{"formula": "GaInO3", "sg": "R3", "xc": "PET-MAD-S 1.6 (machine-learned potential)", "elastic constant C44 [GPa]": 52.09}